Ni8Pt (I4/mmm, tetragonal) / PBEsol / bulk modulus B 234 GPa
(110) Fe2V3 surface (P4/mmm, tetragonal), t_film = 6.1 Å / SevenNet-0 (machine-learned potential) / surface energy γ 2.13 J m-2
Hg2CdTe3 (Cc, monoclinic) / r²SCAN / a 8.046 Å / cell length b 13.95 Å / lattice parameter c 8.035 Å
Rb4ZnCdPbSn (Cm) / vdW-DF-cx (remark: doubtful: the gap is so narrow that the bands may be inverted) / electron band mass 0.41 m_e
ScSbNi2O6 (R3, rhombohedral), vanadium substitutional on nickel (site 2 of 2), 1 in every 8 substituted / OFR2 (remark: doubtful: it includes the strain energy of another functional's geometry) / energy of substitution -2.26 eV
Al5Mn2Sc (I4/mmm, tetragonal) / r²SCAN / a 3.984 Å / lattice parameter c 15.61 Å / ρ_calc 3.884 g cm⁻³ / average nearest-neighbour interatomic distance 2.642 Å / shortest interatomic distance 2.583 Å
AlCo3Zr2 (P6_3/mmc, hexagonal) / EAM (force field) / G_VRH 44.72 GPa / Hill-averaged Young's modulus 121.0 GPa / C11 204.7 GPa / C12 102.2 GPa / C13 101.2 GPa / C33 212.6 GPa
Fe8Al3 (R-3m), (10-11) surface, 6.9 Å film / r²SCAN / calculated energy gap 0.00 eV
(101) Pd2Nb3 surface (I4/mmm, tetragonal), t_film = 11.0 Å / optB88-vdW / WF 4.46 eV
PtTiTe4 (P-3m1, trigonal) / r²SCAN / electronic density of states near the Fermi level (within about 0.4 eV) 0.470 states/eV per atom
delta-SnAu, Ta(Sn) center, 1 in every 16 substituted / PBEsol / electronic density of states near the Fermi level (within about 0.4 eV) 0.429 states/eV per atom
Ga6Ni4Ba (P-6m2, hexagonal), neutral V(Ga) center (12-fold site), supercell size: 33 atoms, reference: pure elements / MACE-MPA-0 (machine-learned potential) / defect formation enthalpy ΔHf 1.34 eV
Nb4O5 (P42/nmc), Se substituting for O (site 1 of 2), 1 in 20 / M11-L / electronic density of states near the Fermi level (within about 0.4 eV) 0.352 states/eV per atom
(11-20) Ta2CN surface (P-6m2, hexagonal), t_film = 7.4 Å / PBEsol / surface energy γ 3.16 J m-2
ScAu2Zn2Ga (P-3m1), (11-20) surface, 8.9 Å film / TM / WF 4.27 eV
(001) Au2NiLa surface (Cmcm, orthorhombic), t_film = 11.2 Å / r2SCAN+rVV10 / surface energy γ 1.50 J m-2